First-principles data

| Compound | Symmetry | System | Method | Remark | Result | measured |
|---|---|---|---|---|---|---|
| orthorhombic BaMgO2(010) | Pnma | film thickness 8.7 Å | MS0 | - | ionization potential (IP) 3.71 eV | - |
| tetragonal Hf2IrSi2(100) | P4/mbm | film thickness 9.3 Å | hybrid DFT (HSE06) | doubtful: it includes the strain energy of another functional's geometry | surface energy σ 2.24 J/m² | - |
| tetragonal Ta3WMo2(101) | P4/mmm | film thickness 9.1 Å | EAM (force field) | - | surface energy σ 2.57 J/m² | - |
| Sc2Pt2Ga | - | (100) thin film, about 8 Å thick, orientation given in the ordered crystal's axes, with indium in place of the outermost gallium | HSE12s+SOC | - | calculated bandgap energy 0.00 eV | - |
| cubic WCr3 | Fm-3m | - | DFT (r2SCAN) | - | mean atomic volume 12.6 A^3/atom | - |
| monoclinic ordered HfTe0.75Se0.25 | C2 | - | DFT (r2SCAN) | - | formation energy -0.85 eV/atom | - |
| monoclinic NaGeF2Br | P2_1/m | - | PET-MAD-S 1.6 (machine-learned potential) | - | formation energy -2.06 eV/atom | - |
| orthorhombic Mg2GeO4 | Imma | niobium replacing germanium (NbGe), sublattice concentration 1/4 | GW (G0W0@r2SCAN) | - | calculated largest gap near EF 2.951 eV; calculated occupied-unoccupied gap 1.829 eV | Mg2GeO4 (spinel, Fd-3m): optical gap 5.1 eV (film, spectroscopic ellipsometry) |
| rhombohedral CsSrF3 | R-3c | potassium replacing cesium (KCs), sublattice concentration 1/6 | hybrid DFT (HSE06) | - | calculated largest gap near EF 8.309 eV; calculated occupied-unoccupied gap 8.309 eV | - |
| SrCuGe | P4/nmm | Li substituting for Cu, 1 in 8 | DFT (r2SCAN) | - | lattice constant a 4.398 Å; c lattice constant 7.014 Å; average distance from the impurity site to the 4 nearest atoms 2.615 Å; change in average atomic volume 0.766 % | - |
| NaAlPo2 | I4/mcm | (101) surface, 8.0 Å film | DFT (r2SCAN) | - | ionization potential (IP) 5.12 eV | - |
| Na4MoN2O2 | P-1 | neutral Mo vacancy, 36-atom cell, from the pure elements | DFT (PBEsol) | - | defect formation enthalpy ΔHf 5.72 eV | - |
| Sr2Pd4P3Sb | P-4m2 | Sn substituting for Sb, 1 in 4 | r2SCAN+SOC | - | substitution energy E_sub 0.05 eV | - |
| tetragonal Zr2NiAl8 | P4/mmm | neutral zirconium antisite on the aluminum site (ZrAl) (site 2 of 3), supercell of 44 atoms | r2SCAN+rVV10 | - | density of electronic states g(E) within roughly 0.4 eV on either side of the Fermi level 0.349 states/eV per atom | - |
| PtInF6 | C2/m | sheet, 1 layer | r2SCAN+D3(BJ) | - | electron work function 6.33 eV | - |
| orthorhombic Sc3NiCu2 | Cmmm | neutral scandium antisite on the copper site (ScCu), supercell of 24 atoms | DFT (PBEsol) | - | density of electronic states g(E) within roughly 0.4 eV on either side of the Fermi level 0.851 states/eV per atom | - |